Task: estimate the DFT-r2SCAN result for the (001) surface of TiVGe (P4/nmm) (7.0 Å film).
Answer: magnetization M 0.51 μ_B/atom

Q: What does DFT-r2SCAN give for the (100) surface plane of HfZrCoSi2 (I-4m2) (5.7-Å-thick slab)?
A: The magnetization M is 0.07 μ_B/atom.

Q: What does DFT-HSE06 give for a (111) film of CoPt3 (about 11 Å thick, with Zn for the outermost Co)?
A: The magnetization M is 0.55 μ_B/atom.

Task: estimate the r2SCAN+rVV10 result for an ultrathin sheet of FeTa2S6 (C2/m) (layer number N = 1).
Answer: magnetization M 0.28 μ_B/atom